Calculated properties

According to DFT-PBEsol, a gallium atom occupying an arsenic lattice site in ZrPt5As (space group P4/mmm, No. 123) (1 in 4) has a DOS near E_F (about ±0.4 eV) of 0.356 states/eV per atom.
At the r²SCAN+D3(BJ)-ATM level, a neutral sulfur monovacancy (site 1 of 5) in Cd8S7Se (space group Pmm2, No. 25) (32-atom cell) shows a calculated widest band gap in the vicinity of the Fermi level of 1.670 eV and a calculated HOMO-LUMO energy gap ΔE_HL of 1.670 eV.
At the DFT-PBEsol level, Ta2NiSi2 (space group C2/m) shows an atomic volume of 13.8 Å³ per atom.
At the DFT (r2SCAN) level, neutral antisite zinc on the palladium sublattice (next to 4 Cu, 6 Pd and 4 Zn) in Pd3CuZn2 (space group P4/mmm, No. 123) (24-atom cell) shows an avg. 1NN radial relaxation around the defect (+ outward, − inward) of -0.006 Å and a maximum host-atom displacement of 0.077 Å.
At the DFT-PBEsol level, a (100) slab of CaRu2CP (space group Cmcm, No. 63) (3.8 Å film) shows a DOS near E_F (about ±0.2 eV) of 0.578 states/eV per atom.
According to vdW-DF2, a freestanding sheet of In4Se3S (space group P2/m, No. 10) (2 layers) has a VBM depth below vacuum of 6.04 eV.
At the PBEsol+DMFT level, a (0001)-oriented slab of Ti4In3 (about 12 Å thick ({0001} on the underlying hexagonal axes), with Mg for the outermost In) shows a largest paramagnetic-state d-shell local moment at long times of 0.958 μB, a maximum equal-time d-shell moment of 1.947 μB and a mass enhancement factor of 1.439.
At the r²SCAN+D3(BJ) level, TeAsCl (space group Cmc21) shows an atomic volume of 26.8 Å³ per atom.
According to hybrid DFT (HSE06), a (11-20)-oriented slab of LaScSe2 (about 12 Å thick (on the ordered crystal's own axes)) has a work function φ of 2.53 eV.
At the SevenNet-0+D3(BJ) (machine-learned potential) level, LaY2Sc3O9 (space group Cm, No. 8) shows a formation energy from the elements of -3.55 eV/atom.
At the DFT-PBEsol level, a zinc atom occupying a manganese lattice site in MnGe2 (space group I4/mcm, No. 140) (1 in 8) shows a ΔE_sub of 0.80 eV.
At the hybrid DFT (HSE06) level, a phosphorus atom occupying a tellurium lattice site in CsTe (space group Pbam, No. 55) (1 in 16) shows a lattice parameter a of 6.307 Å, a b lattice parameter of 11.79 Å, a lattice constant c of 4.993 Å, a d_avg (doped site to nearest atom) of 2.462 Å and a lattice volume change on a per-atom basis of -0.602 %.
At the SevenNet-0 (machine-learned potential) level, neutral carbon at an interstitial site in Co2PtNi (space group P4/mmm, No. 123) (32-atom cell, from the pure elements) shows a formation energy E_f of 0.58 eV.
According to hybrid DFT (HSE06), an indium atom occupying a magnesium lattice site in MgTiZn (space group P4/nmm, No. 129) (1 in 8) has a DOS near E_F (about ±0.4 eV) of 0.529 states/eV per atom.
According to hybrid DFT (HSE06), LaCuAlSi2 (space group I-4m2, No. 119) has a calculated energy band gap of 0.00 eV.
At the DFT (LDA) level, a sheet of CoTeBr (space group Pmmn) (2 layers) shows a magnetization M of 0.00 μB per atom.
According to EAM (force field), PdAg2 (space group Pnma) has an atomic volume of 16.5 Å³ per atom.
At the DFT (r2SCAN) level, zinc-blende SnC (space group F-43m) shows a mixing energy relative to Sn and C in the Fd-3m structure of 696.8 meV/atom.
At the hybrid DFT (HSE06) level, a neutral lithium monovacancy in LiMgFeO3 (space group C2, No. 5) (36-atom cell, from the pure elements) (remark: doubtful: it includes the strain energy of another functional's geometry) shows a formation energy E_f of 4.93 eV.
According to HSE12s, Co2Pt3 (space group I4/mmm, No. 139) has a DOS near E_F (about ±0.2 eV) of 0.295 states/eV per atom, a spin polarization near the Fermi level of -18.34 % and a largest on-site spin moment of 2.561 μB.
At the DFT (r2SCAN) level, MnNi3Te2Se2 (space group Cmm2, No. 35) shows an atomic volume of 20.6 Å³ per atom.
According to PET-OMAD-S (machine-learned potential), Nb2W2Mo (space group Fmm2) has a min. optical phonon freq. at Γ (imag. as negative) of 74.48 cm⁻¹.
According to DFT (r2SCAN), a (101) slab of BaSr2Fe2O6 (space group I4/mmm, No. 139) (3.8 Å film) (remark: not the ground state) has a largest on-site spin moment of 3.740 μB.
According to DFT-PBEsol, a (001) slab of perovskite CaIrO3 (7.9 Å film) has a specific surface energy of 1.57 J m-2.
At the DFT-PBEsol level, a (11-20) slab of La2PdAgGe2 (space group P-6m2, No. 187) (8.8 Å film) shows a specific surface energy of 1.27 J m-2.
According to TM, Be substituting for Sb (6-fold site) in Sb4Te3 (space group R-3m) (1 in 16) has a calculated HOMO-LUMO energy gap ΔE_HL of 0.000 eV.
At the DFT-PBEsol level, a (100) slab of SmRh2Ge2 (space group I4/mmm, No. 139) (4.1 Å film) shows a ⟨d_NN⟩ of 2.505 Å, a film thickness measured between the outermost atomic centers of 2.496 Å and a minimum distance between any two atoms of 2.387 Å.
According to rVV10, a neutral nickel monovacancy (site 1 of 4) in RhNi4CuAl6 (space group Amm2, No. 38) (24-atom cell, from the pure elements) (remark: doubtful: it includes the strain energy of another functional's geometry) has a formation energy E_f of 1.21 eV.
At the r²SCAN+SOC level, Ba3SrPt3 (space group R-3) shows a formation energy from the elements of -0.72 eV/atom.
At the SevenNet-0 (machine-learned potential) level, a neutral As vacancy (site 3 of 3) in B6PAs3Sb2 (space group P3m1) (48-atom cell, from the pure elements) shows a formation energy E_f of 4.04 eV.
At the hybrid DFT (HSE06) level, the (11-20) surface of Pb3SnS3Se (space group R3m) (8.4 Å film) shows a VBM depth below vacuum of 4.77 eV.
According to DFT (LDA), neutral hydrogen at an interstitial site in K2NbCl6 (space group P-3m1, No. 164) (27-atom cell) has a DOS near E_F (about ±0.4 eV) of 0.631 states/eV per atom.